In2SbBi [#122], (110) facet, t_film = 9.4 Å / DFT-HSE06 (remark: doubtful: it includes the strain energy of another functional's geometry) / surface energy σ 0.3 J/m2
Ti4CO5 [#12], (100) facet, t_film = 18.3 Å / DFT-PBEsol / surface energy σ 0.7 J/m2
BaO3 [#41], (010) facet, t_film = 3.6 Å / DFT-r2SCAN / surface energy σ 0.5 J/m2
Sc3Ir2Cu [#65], (100) facet, t_film = 9.1 Å / PET-OMat-S (machine-learned potential) / surface energy σ 1.3 J/m2
ordered In0.8Ga0.2P [#82], (100) facet, t_film = 13.7 Å / DFT-r2SCAN / surface energy σ 1.1 J/m2
SnGeO4 [Pmmm], (001) surface, 9.8 Å film / rigid-ion Morse (force field) / surface energy σ 1.9 J/m2
YSeO3F [#14], (001) facet, t_film = 10.6 Å / DFT-r2SCAN / surface energy σ 0.6 J/m2
post-perovskite CaSnO3, (110) facet, t_film = 12.0 Å / DFT-r2SCAN / surface energy σ 1.7 J/m2
Ag2Al [#8], (010) facet, t_film = 5.8 Å / DFT (LDA) (remark: doubtful: it includes the strain energy of another functional's geometry) / surface energy σ 1.4 J/m2
KZrSe2F [P21/m], (010) surface, 5.7 Å film / DFT-r2SCAN / surface energy σ 0.6 J/m2
YZr2Ga [#63], (110) facet, t_film = 4.2 Å / HSE12s (remark: doubtful: it includes the strain energy of another functional's geometry) / surface energy σ 1.6 J/m2
Tl2HgSiTe4 [#121], (001) facet, t_film = 14.0 Å / DFT-r2SCAN (remark: doubtful: it includes the strain energy of another functional's geometry) / surface energy σ 0.5 J/m2